Computed values

Q: What does r²SCAN give for a sheet of W3S5Se (+1.5% uniaxial strain along a shortest lattice vector)?
A: The transverse in-plane strain ε_trans is -0.345 %.

Q: What does PBE give for magnesium selenide (#186)?
A: The lowest optical phonon frequency at Γ (imaginary shown as negative) is 42.32 1/cm and the average ε∞ is 4.642.
Experimentally, MgSe (rock-salt, Fm-3m) has an electronic permittivity of 5.95.

Q: What does LDA give for VSnS₄ (#10)?
A: The density of electronic states g(E) within roughly 0.2 eV on either side of the Fermi level is 0.512 states/eV per atom, the spin polarization near the Fermi level is 27.63 % and the largest single-site spin moment (m_max) is 0.482 μB.

Q: What does rSCAN give for Ti₂N₂O (#36) (-3% equibiaxial strain in (100))?
A: The electron band mass is 1.13 m₀.